Calculated properties

HSE predicts that Cu2InBTe2Se2 (P1) (remark: without LO-TO splitting) has a top zone-centre optical mode of 545 cm^-1. GGA-PBEsol predicts that Cs<sub>2</sub>GeCl<sub>5</sub>Br (I4mm, No. 107) (+1.6% strain applied along the [110] axis) (remark: without LO-TO splitting) has a top zone-centre optical mode of 296 cm^-1. r²SCAN gives TiCuGaAl (Pmmm, No. 47) (lattice fixed to that of HfCuGaAl) (remark: without LO-TO splitting) a top zone-centre optical mode of 313 cm^-1. SevenNet-l3i5 (machine-learned potential) gives Ni<sub>2</sub>CuIn<sub>4</sub> (I4/mmm, No. 139) (remark: without LO-TO splitting) a top zone-centre optical mode of 183 cm^-1. HSE predicts that LaPdCuZn (R3m) (-3.6% biaxial strain in the (11-20) plane, other dimensions held) (remark: without LO-TO splitting) has a top zone-centre optical mode of 215 cm^-1. PET-OMAD-S (machine-learned potential) gives ordered Ti<sub>0.25</sub>Hf<sub>0.75</sub>B (Pmm2, No. 25) (remark: without LO-TO splitting) a top zone-centre optical mode of 671 cm^-1. PET-OMat-S (machine-learned potential) predicts that CoSn (P2<sub>1</sub>/m, No. 11) (remark: without LO-TO splitting) has a top zone-centre optical mode of 260 cm^-1. r²SCAN predicts that Sn<sub>7</sub>C (P-43m, No. 215) ([001]–[110] shear strain: +3%) (remark: without LO-TO splitting) has a top zone-centre optical mode of 437 cm^-1. r²SCAN gives CaHfSb<sub>2</sub> (R3m, No. 160) (remark: without LO-TO splitting) a top zone-centre optical mode of 190 cm^-1. GGA-PBEsol gives K4O6SSe (P3m1, trigonal) ((0001) biaxial strain, ε = -3%) (remark: without LO-TO splitting) a top zone-centre optical mode of 952 cm^-1. GGA-PBEsol predicts that SiTe<sub>2</sub> (I-42d, No. 122) (+1.6% strain applied along the [001] axis) (remark: without LO-TO splitting) has a top zone-centre optical mode of 373 cm^-1. r²SCAN predicts that ordered Si<sub>1.5</sub>Ge<sub>1.5</sub>N<sub>4</sub> (R-3m, No. 166) (lattice fixed to that of Zr<sub>3</sub>Si<sub>3</sub>N<sub>8</sub>) (remark: without LO-TO splitting) has a top zone-centre optical mode of 715 cm^-1. CHGNet 0.3.0 (machine-learned potential) gives Sc3NiCu2 (Cmmm) (remark: without LO-TO splitting) a top zone-centre optical mode of 158 cm^-1. GGA-PBEsol predicts that CaRh<sub>2</sub>TlSn (I4mm, No. 107) (external pressure of 5 GPa) (remark: without LO-TO splitting) has a top zone-centre optical mode of 250 cm^-1. MACE-MPA-0 (machine-learned potential) gives GdScO<sub>2</sub> (R-3m, No. 166) (external pressure of 8 GPa) (remark: without LO-TO splitting) a top zone-centre optical mode of 614 cm^-1. GGA-PBEsol gives Zn<sub>2</sub>PbSeS<sub>3</sub> (Cm, No. 8) (remark: without LO-TO splitting) a top zone-centre optical mode of 312 cm^-1. PET-MAD-S 1.6 (machine-learned potential) gives Y3LuCo4 (Cm) (remark: without LO-TO splitting) a top zone-centre optical mode of 287 cm^-1. GGA-PBEsol predicts that TiV<sub>2</sub>Ga<sub>3</sub> (Cmmm, No. 65) (-2.4% strain applied along the [010] axis) (remark: without LO-TO splitting) has a top zone-centre optical mode of 312 cm^-1. GGA-PBEsol predicts that LuOH (R-3m, No. 166) (remark: without LO-TO splitting) has a top zone-centre optical mode of 1183 cm^-1. r²SCAN gives Ti3RePt2 (P4/mmm) (remark: without LO-TO splitting) a top zone-centre optical mode of 311 cm^-1. BLYP gives Ba2MgSe2Cl2 (I4/mmm) (on the lattice of Ba2MgS2Cl2) (remark: without LO-TO splitting) a top zone-centre optical mode of 343 cm^-1. GGA-PBEsol gives MoPt<sub>2</sub>Au<sub>2</sub> (P-3m1, No. 164) (+2% strain applied along the [1-100] axis) (remark: without LO-TO splitting) a top zone-centre optical mode of 230 cm^-1. PET-OMat-S (machine-learned potential) gives ordered TiTe<sub>0.75</sub>Se<sub>0.25</sub> (C2, No. 5) (lattice fixed to that of Hf<sub>4</sub>Te<sub>3</sub>Se) (remark: without LO-TO splitting) a top zone-centre optical mode of 220 cm^-1. GGA-PBEsol predicts that Mg3ZnO4 (C2/m) (at 6 GPa) (remark: without LO-TO splitting) has a top zone-centre optical mode of 573 cm^-1. r²SCAN gives BaVPO<sub>6</sub> (P312, No. 149) (remark: without LO-TO splitting) a top zone-centre optical mode of 786 cm^-1. PET-OMat-S (machine-learned potential) predicts that WV<sub>2</sub>N (C2/m, No. 12) (remark: without LO-TO splitting) has a top zone-centre optical mode of 699 cm^-1. LDA predicts that ordered In<sub>0.25</sub>Ga<sub>0.75</sub>P<sub>0.75</sub>Sb<sub>0.25</sub> (P3m1, No. 156) (remark: without LO-TO splitting) has a top zone-centre optical mode of 373 cm^-1. rev-vdW-DF2 gives InBi (P4/nmm, No. 129) (+1.6% (001) biaxial strain) (remark: without LO-TO splitting) a top zone-centre optical mode of 107 cm^-1. r²SCAN+D3(BJ) predicts that BiAlO2S (P4mm) (remark: without LO-TO splitting) has a top zone-centre optical mode of 586 cm^-1. MACE-MPA-0 (machine-learned potential) gives ordered Mg<sub>0.2</sub>Zn<sub>0.8</sub>Te (I-4m2, No. 119) (remark: without LO-TO splitting) a top zone-centre optical mode of 264 cm^-1. HISS+SOC predicts that LaThN<sub>2</sub>I (P2<sub>1</sub>/m, No. 11) (external pressure of 1 GPa) (remark: without LO-TO splitting) has a top zone-centre optical mode of 634 cm^-1. HSE gives MgBi<sub>4</sub>O<sub>8</sub> (P-1, No. 2) (-2% (001) biaxial strain) (remark: without LO-TO splitting) a top zone-centre optical mode of 604 cm^-1.